{"compound": "tetragonal In2AlSb3", "space_group": "I-4m2", "system": "Co_i", "method": "the study of a defect (r2SCAN+rVV10, against HSE06's band edges)", "formation energy of the defect with the Fermi level at mid-gap, under growth conditions that favour it [eV]": 2.49, "interstitial formation energy at mid-gap (elemental reference) [eV]": 1.89}
{"compound": "monoclinic HfTa5C5", "space_group": "C2/m", "system": "(010) surface", "method": "the study of adsorption in BEEF-vdW (on RPBE's structures)", "Bayesian error estimate σ for the adsorption energy of hydrogen (BEEF-vdW) [eV]": 0.11}
{"compound": "rock-salt ThN", "system": "(100) surface, slab: large", "method": "the study of adsorption in HSE06+D4 (starting from r2SCAN's structures)", "adsorption energy ΔE_O calculated with HSE06+D4 [eV]": -2.052}
{"compound": "orthorhombic LiCaAsO4", "space_group": "Cmcm", "method": "r²SCAN", "rigidity modulus [GPa]": 39, "Young's modulus E [GPa]": 101}
{"compound": "rhombohedral Zn2FeCr3O8", "space_group": "R-3m", "method": "r2SCAN+U", "rigidity modulus [GPa]": 77, "Young's modulus E [GPa]": 205}
{"compound": "sulphotsumoite (Bi3Te2S)", "system": "Mg_i", "method": "a hydrogen-like model (on r2SCAN+rVV10's band mass)", "remark": "a hydrogen-like estimate", "depth of the donor charge transition level from the CBM [eV]": 0.00, "distance of the deepest charge transition level from the closer band edge [eV]": 0.00}
{"compound": "monoclinic Ag3InI6", "space_group": "P21", "method": "r2SCAN+rVV10", "calculated E_gap [eV]": 1.81}
{"compound": "beta-USi2", "space_group": "P6/mmm", "system": "no spin", "method": "r²SCAN", "calculated E_gap [eV]": 0.00}
{"compound": "Rb2MoO4", "space_group": "Pnma", "system": "start: r²SCAN", "method": "G0W0@r2SCAN", "minimum direct gap from r²SCAN-based G₀W₀ [eV]": 7.46, "r2SCAN-based G0W0 direct–fundamental gap difference [eV]": 0.00}
{"compound": "tetragonal ZrOS", "space_group": "P4/nmm", "system": "neutral V_O, O-rich conditions", "method": "r²SCAN", "E_f [eV]": 4.81}
{"compound": "cubic TiPtZn2", "space_group": "F-43m", "system": "(211) surface", "method": "r²SCAN", "surface energy σ [J/m2]": 1.74}
{"compound": "orthorhombic ZnAlSbTe", "space_group": "Pmn21", "method": "r²SCAN", "rigidity modulus [GPa]": 28, "Young's modulus E [GPa]": 72}